{"compound": "intermetallic LaAuCu2", "system": "thin film exposing the (11-20) face, about 9 Å thick (on the ordered crystal's own axes)", "method": "PBEsol", "lattice constant a [Å]": 5.510, "lattice constant b [Å]": 7.429, "mean distance to the nearest neighbour [Å]": 2.623, "height between the outermost atoms [Å]": 6.451}
{"compound": "lanthanum zirconium selenide LaZr4Se8", "space_group": "R-3m", "system": "tellurium replacing selenium (Te_{Se}) (3-fold site), 1 in 16", "method": "r²SCAN", "density of states within about 0.4 eV of the Fermi level [states/eV per atom]": 0.429}
{"compound": "Y2NiZn", "system": "(110) film, about 10 Å thick, with Sc for the outermost Y", "method": "r²SCAN", "work function [eV]": 3.55}
{"compound": "Sc6BiSb3Te2", "space_group": "C2", "method": "r²SCAN", "formation energy [eV per atom]": -1.17}
{"compound": "ilmenite-type NaMnCl3", "system": "(10-11) surface, 10.8 Å film", "method": "HSE06", "electron affinity [eV]": 2.08}
{"compound": "Mg3Y4Ag", "space_group": "P4/mmm", "method": "r²SCAN", "volume [Å³ per atom]": 26.6}
{"compound": "intermetallic MoRhPt", "space_group": "I4mm", "system": "(110) surface, 9.7 Å film", "method": "r²SCAN+SOC", "work function [eV]": 4.83}
{"compound": "Si2GeSn", "space_group": "Imm2", "system": "neutral germanium-site vacancy (V_{Ge}), 32-atom cell", "method": "PBEsol", "mean outward shift of the defect site's first shell of neighbours [Å]": -0.144, "largest shift of a host atom [Å]": 0.317}
{"compound": "intermetallic PtAg5", "space_group": "P-6m2", "method": "PBEsol", "remark": "doubtful", "density of states within about 0.4 eV of the Fermi level [states/eV per atom]": 0.355}
{"compound": "Ba2AgSbO6", "space_group": "I4/m", "method": "r²SCAN+D4", "volume [Å³ per atom]": 14.5}
{"compound": "In3GaNAs3", "space_group": "Cm", "system": "(010) surface, 4.0 Å film", "method": "HSE06", "ionization energy [eV]": 5.85}
{"compound": "In5Ga3Se5S3", "space_group": "Cm", "method": "PET-OMat-S+D3(BJ) (machine-learned potential)", "shear modulus (Hill average) [GPa]": 15.52, "Young's modulus (Hill average) [GPa]": 39.57, "Poisson's ratio (Hill average)": 0.275}
{"compound": "intermetallic SrAgZn2In", "space_group": "C2", "system": "palladium replacing silver (Pd_{Ag}), 1 in 5", "method": "r²SCAN", "substitution energy [eV]": -0.81}
{"compound": "LaYAgZn", "space_group": "P4mm", "system": "neutral Y vacancy, 32-atom cell, from the pure elements", "method": "PBEsol", "formation energy [eV]": 2.11}
{"compound": "barium zinc selenide BaZnSe2", "space_group": "Pnma", "method": "PBEsol", "bulk modulus [GPa]": 40}
{"compound": "lanthanum silicide LaSi", "system": "thin film exposing the (001) face, about 12 Å thick, with Zr for the outermost La", "method": "r²SCAN", "work function [eV]": 3.91}
{"compound": "intermetallic Ta4TiRu7", "space_group": "P3m1", "method": "PET-OMat-S (machine-learned potential)", "elastic Debye temperature [K]": 264.5}
{"compound": "magnesium copper tin telluride MgCu2SnTe4", "space_group": "I-42m", "system": "niobium replacing tin (Nb_{Sn}), 1 in 4", "method": "HSE06", "remark": "doubtful: it includes the strain energy of another functional's geometry", "substitution energy [eV]": 0.70}
{"compound": "Nb2W2S3Se5", "space_group": "Pm", "system": "I substituting for Se (site 1 of 5), 1 in 10", "method": "r²SCAN+D3(BJ)", "density of states within about 0.4 eV of the Fermi level [states/eV per atom]": 0.354}
{"compound": "intermetallic Pt2Al3", "space_group": "P-3m1", "system": "lead replacing aluminum (Pb_{Al}) (11-fold site), 1 in 27", "method": "BEEF-vdW", "density of states within about 0.4 eV of the Fermi level [states/eV per atom]": 0.201}
{"compound": "strontium palladium antimonide SrPd6Sb4", "space_group": "P-6m2", "method": "HISS", "density of states within about 0.4 eV of the Fermi level [states/eV per atom]": 0.329}
{"compound": "SnGe4S3Te2", "space_group": "R3m", "system": "(11-20) surface, 8.1 Å film", "method": "PBEsol", "mean distance to the nearest neighbour [Å]": 2.530, "distance between the film's outermost nuclei [Å]": 6.398, "shortest distance between two atoms [Å]": 2.408}
{"compound": "BaMgS2O8", "space_group": "R-3", "method": "DSH", "calculated widest gap near the Fermi level [eV]": 10.71, "calculated gap between filled and empty levels [eV]": 10.71}
{"compound": "Cd5Se2STe2", "space_group": "Imm2", "method": "PBEsol", "formation energy [eV per atom]": -0.48}